First-principles data

Task: estimate the RPBE//r²SCAN+rVV10 result for the etch step (*O)2SnF2 + HF(g) + H2O(g) → (*O)SnF3···*OH + H2O(g) (HF adding across the Sn-O back bond, with H2O as the proton's relay; once the site has reacted with 1 HF; Sn in place of the reacting Si atom; the site also has a dative bond to *OH) on OH-terminated SiO$_{2}$(101) (α-cristobalite, single silanols, 4.9 OH nm⁻²) (cell area 1.63 nm²) (remark: not checked against measurements; a lower adsorbed state, with the proton already passed, may exist).
Answer: coadsorption energy E$_{coads}$ of both reactant molecules (negative = bound) -0.53 eV

Task: estimate the rev-vdW-DF2 result for a 2-atom cobalt nucleus on the clean monoclinic HfO$_{2}$(-111) surface (most stable configuration found, no reaction with the surface) (remark: the same calculation in r2SCAN+rVV10 missed its lab check; rests on an intact structure that is metastable against reacting with the surface).
Answer: average adatom–adatom binding energy per atom of the cluster, isolated-adatom reference (positive = attractive) 0.93 eV and binding energy of one atom to the rest of the adsorbed cluster, relative to an isolated adatom (positive if bound) 1.85 eV

Q: What does r²SCAN give for an ordered alloy with B on 1 of 8 Si sites in elemental silicon (Si) (No. 227) (P-43m Si$_{7}$B cell, zero net charge, (111)[11-2] shear deformation with all other strains free to relax)?
A: The d$_{min}$(Si–Si) at peak stress (neighbor pairs of the unstrained lattice) is 2.31 angstrom, the length of the longest original Si–Si bond at the stress maximum is 2.53 angstrom, the d$_{min}$(Si–B) at peak stress (neighbor pairs of the unstrained lattice) is 2.02 angstrom and the maximum Si–B bond length at peak stress (bonds as defined in the unstrained crystal) is 2.10 angstrom.

Q: What does optB88-vdW//rev-vdW-DF2 give for cyclo[CCCHCHCH] adsorbed on Mo/N-terminated β-Mo2N(001) (remark: the same calculation in rev-vdW-DF2 missed its lab check)?
A: The formation energy w.r.t. CH$_{4}$(g) + H$_{2}$(g) is 4.54 eV.

Q: What does harmonic transition-state theory on r²SCAN+rVV10//rev-vdW-DF2 give for the BC(a) → B(a) + C(a) bond-breaking step on the Ir(211) slab (remark: the same calculation in rev-vdW-DF2 missed its lab check on barriers)?
A: The log10(k$_{f}$/s⁻¹) at 200 °C is 4.8, the log10(k$_{f}$/s⁻¹) at 300 °C is 6.3, the log10(k$_{f}$/s⁻¹) at 400 °C is 7.2 and the base-10 logarithm of the per-site reverse rate constant in s⁻¹ at 300 °C and unit coverages is 2.2.

Q: What does ωB97M-V/SMD//B3LYP-D4 with 12 explicit outer waters give for [Bi(C$_{6}$H$_{4}$O$_{2}$)(H$_{2}$O)$_{3}$]+ in water (roughly square pyramidal, singlet, ligand bound by 2 phenolic O; ligand, in any protonation state: catecholate)?
A: The total charge on the outer waters from IAO population analysis is 0.20 e.

Q: What does GGA-PBEsol give for wurtzite AlN alloyed with Mg and Zr at 16.7% and 16.7% of the cation sites, respectively ((0001)-oriented film at -1% biaxial strain, single Al$_{32}$Mg$_{8}$Zr$_{8}$N$_{48}$ special quasirandom structure, monodomain) (remark: the same calculation in r2SCAN+rVV10 missed its lab check)?
A: The effective piezoelectric coefficient d$_{33}$,f of a clamped film along the film normal is 9.27 pm/V.

Task: estimate the r²SCAN+rVV10 result for HBr/β-Si$_{3}$N$_{4}$(0001) with 6.0 OH and 6.0 NH per nm² (molecular adsorption, coverage 0.67 nm⁻²) (remark: not checked against measurements; the surface is metastable, as it has a lower form).
Answer: adsorbate binding energy E$_{b}$ (more negative = stronger binding) -0.33 eV